At the DD-RSH-CAM level, Cd on Mg's site in MgZn7Se8 in F-43m (an ordered alloy) shows a distance between Cd and its nearest neighbor Se in the 0 charge state of 2.59 Å and a distance of the Cd atom from the lattice site, charge 0 of 0.02 Å.